Calculated properties

We ran PBE on HfMo5CN5 (space group P3m1) and found that its mean density of states in a window of roughly ±0.4 eV centred on EF is 0.416 states/eV per atom.
We ran r²SCAN+D3(BJ)-ATM on Ba3Hf2Te7 (space group I4/mmm) and found that its mean density of states in a window of roughly ±0.4 eV centred on EF is 0.098 states/eV per atom.
When Mo2 Se8 Ta1 W1 (space group #187) is calculated with PBE+D3(BJ) (remark: doubtful), the mean density of states in a window of roughly ±0.4 eV centred on EF is 0.200 states/eV per atom.
When As1 P1 Ru2 Ti2 (space group #174) (on the lattice of Hf2Ru2AsP) is calculated with PBE, the mean density of states in a window of roughly ±0.4 eV centred on EF is 0.716 states/eV per atom.
When Mo1 S4 W1 (space group #6) (+2.4% biaxial strain in the (001) plane) is calculated with GFN1-xTB (tight binding), the mean density of states in a window of roughly ±0.4 eV centred on EF is 0.350 states/eV per atom.
When WHf3Se2Te6 (space group P3m1) is calculated with LDA, the mean density of states in a window of roughly ±0.4 eV centred on EF is 0.433 states/eV per atom.
When Ir2 Nb1 O8 Rh1 (space group #44) is calculated with LAK, the mean density of states in a window of roughly ±0.4 eV centred on EF is 0.327 states/eV per atom.
When Ge1 Ni3 Si2 (space group #25) is calculated with PBE, the mean density of states in a window of roughly ±0.4 eV centred on EF is 0.306 states/eV per atom.
We ran PBE on Au4 Zr1 (space group #62) (+2.25% shear strain between [100] and [010]) and found that its mean density of states in a window of roughly ±0.4 eV centred on EF is 0.335 states/eV per atom, its E(ε) − E(0) is 0.791 meV per atom and its τ_shear is 0.638 GPa.
We ran PBE on FeB-type TiSi and found that its mean density of states in a window of roughly ±0.4 eV centred on EF is 0.422 states/eV per atom.
When Nb7Co6 mu phase is calculated with PBEsol, the mean density of states in a window of roughly ±0.4 eV centred on EF is 1.065 states/eV per atom.
When Bi1 In2 Sb1 (space group #99) (+1.5% biaxial strain in the (001) plane) is calculated with PBE+D3(BJ) (remark: doubtful), the mean density of states in a window of roughly ±0.4 eV centred on EF is 0.330 states/eV per atom.
We ran LAK on HfTiTa2Si8 (space group Pm) and found that its mean density of states in a window of roughly ±0.4 eV centred on EF is 0.374 states/eV per atom.
We ran PBEsol on HfWTi2O8 (space group Cmm2) and found that its mean density of states in a window of roughly ±0.4 eV centred on EF is 0.417 states/eV per atom, its spin polarisation near the Fermi level is 29.85 % and its largest atomic spin magnetic moment is 0.619 Bohr magnetons.
We ran PBEsol on C1 W3 (space group #62) (-2.4% biaxial strain in the (010) plane) and found that its mean density of states in a window of roughly ±0.4 eV centred on EF is 0.463 states/eV per atom, its E(ε) − E(0) is 28.97 meV per atom and its average in-plane stress (σxx + σyy)/2 (tensile > 0) is -14.55 GPa.
When Ge3 Ni5 (space group #15) is calculated with PBEsol, the mean density of states in a window of roughly ±0.4 eV centred on EF is 0.527 states/eV per atom.
We ran LDA on Mg7 V1 (space group #139) (-2.4% biaxial strain in the (110) plane) and found that its mean density of states in a window of roughly ±0.4 eV centred on EF is 0.494 states/eV per atom and its largest atomic spin magnetic moment is 3.291 Bohr magnetons.
We ran LDA on Co6 Ge6 Ta1 (space group #191) and found that its mean density of states in a window of roughly ±0.4 eV centred on EF is 0.759 states/eV per atom.
We ran AM05 on Sc12MnCoTe4 (space group P-62m) (at 4 GPa) and found that its mean density of states in a window of roughly ±0.4 eV centred on EF is 0.973 states/eV per atom.
We ran r2SCAN on C1 N1 Ti2 (space group #12) and found that its mean density of states in a window of roughly ±0.4 eV centred on EF is 0.306 states/eV per atom and its energy relative to the Cm ordering is 3.233 meV per atom.
We ran LDA on Mo3 Re1 S4 Se4 (space group #6) (-2.4% biaxial strain in the (001) plane) and found that its mean density of states in a window of roughly ±0.4 eV centred on EF is 0.222 states/eV per atom.
When Ag1 Br1 Hg1 I1 (space group #156) is calculated with PBE+D3(BJ) (remark: doubtful), the mean density of states in a window of roughly ±0.4 eV centred on EF is 0.516 states/eV per atom.
When Mo1 Te8 W3 (space group #6) (at 4 GPa) is calculated with PBE+D3(BJ), the mean density of states in a window of roughly ±0.4 eV centred on EF is 0.312 states/eV per atom.
When InAlSb2 (space group Cm) (-1% uniaxial strain along [010]) is calculated with PBEsol, the mean density of states in a window of roughly ±0.4 eV centred on EF is 0.517 states/eV per atom, the E(ε) − E(0) is 0.365 meV per atom and the longitudinal stress in uniaxial tension (+) or compression (−) is -0.441 GPa.
When Mo1 Re1 S8 W2 (space group #156) (+0.8% biaxial strain in the (11-20) plane) is calculated with optB88-vdW, the mean density of states in a window of roughly ±0.4 eV centred on EF is 0.253 states/eV per atom.
We ran r2SCAN on C1 Mo1 N1 Nb1 (space group #156) (P3m1 order with 62% unlike pairs) and found that its mean density of states in a window of roughly ±0.4 eV centred on EF is 0.318 states/eV per atom.
We ran GFN1-xTB (tight binding) on As2AlB3N6 (space group P3m1) (at 4 GPa) and found that its mean density of states in a window of roughly ±0.4 eV centred on EF is 0.231 states/eV per atom.
When As1 B2 N1 (space group #6) is calculated with optB88-vdW, the mean density of states in a window of roughly ±0.4 eV centred on EF is 0.113 states/eV per atom.
When B1 Fe3 Ga1 (space group #221) (spins ferromagnetic) is calculated with SCAN, the mean density of states in a window of roughly ±0.4 eV centred on EF is 0.794 states/eV per atom, the spin polarisation near the Fermi level is -51.24 % and the largest atomic spin magnetic moment is 2.177 Bohr magnetons.
When Hf1 Nb2 Si8 Ti1 (space group #44) is calculated with r2SCAN, the mean density of states in a window of roughly ±0.4 eV centred on EF is 0.370 states/eV per atom.
We ran PBE on S8 V1 W3 (space group #25) (at 8 GPa) and found that its mean density of states in a window of roughly ±0.4 eV centred on EF is 0.224 states/eV per atom.
When Nb4RuAlC2 (space group P-3m1) is calculated with r2SCAN, the mean density of states in a window of roughly ±0.4 eV centred on EF is 0.475 states/eV per atom.